CH3OH adsorbed on Mo(321) with a precoverage of 2.7 CH2CHCH2 nm⁻², A = 1.11 nm² by rev-vdW-DF2 -> net Bader charge on the adsorbate -0.06 e, work function change on adsorption -0.41 eV, highest harmonic wavenumber of the adsorbate 3064 cm-1